| formula | case | theory | remark | ¹¹⁵In hyperfine A-tensor eigenvalue with the smallest absolute value [MHz] | A(¹¹⁵In) principal value (second largest in magnitude) [MHz] | largest-magnitude principal component of the indium-115 hyperfine interaction [MHz] |
|---|---|---|---|---|---|---|
| bixbyite In2O3 | C substituting for O next to F substituting for O (C(O)–F(O)), charge 0, spin 1/2, about C1 symmetry, nucleus: In with 4 O at 2.11 to 2.23 Å and 1 C at 2.17 Å, 2.17 Å from the atom with the most spin | HSE06 hybrid DFT | this charge is never the stable one; the isotropic part lacks core polarization | 42.5 | 44.6 | 100 |